Compound	Space group	System	Functional	Remark	Result
4H-SiC	#186	S-Sc pair (S_C–Sc_Si), 4H polytype, charge +1, C3v symmetry, atom: the defect's S, with 3 Si and 1 Sc as neighbours	HSE06 at r2SCAN's lattice	-	single-atom (Einstein) wavenumber (stiffest axis, with all other atoms held) 407 cm-1
ZB GaAs	-	As-S pair (As_Ga–S_As), charge +1, C3v symmetry, atom: the defect's S, with 3 Ga as neighbours	r2SCAN	-	single-atom (Einstein) wavenumber (stiffest axis, with all other atoms held) 291 cm-1; single-atom (Einstein) wavenumber (middle axis, with all other atoms held) 291 cm-1; single-atom (Einstein) wavenumber (softest axis, with all other atoms held) 167 cm-1
cubic Y2O3	#206	N-vacancy pair (N_O–V_O), charge +1, C1 symmetry, atom: the defect's N, with 4 Y as neighbours	r2SCAN	-	single-atom (Einstein) wavenumber (stiffest axis, with all other atoms held) 619 cm-1; single-atom (Einstein) wavenumber (middle axis, with all other atoms held) 452 cm-1; single-atom (Einstein) wavenumber (softest axis, with all other atoms held) 314 cm-1
C	Fd-3m	interstitial C next to interstitial C, charge 0, C1 symmetry, atom: the defect's C with the shorter distance to its nearest C, with 3 C as neighbours	r2SCAN	the defect has a further local mode, which wasn't calculated	single-atom (Einstein) wavenumber (stiffest axis, with all other atoms held) 1577 cm-1; single-atom (Einstein) wavenumber (middle axis, with all other atoms held) 1462 cm-1; single-atom (Einstein) wavenumber (softest axis, with all other atoms held) 708 cm-1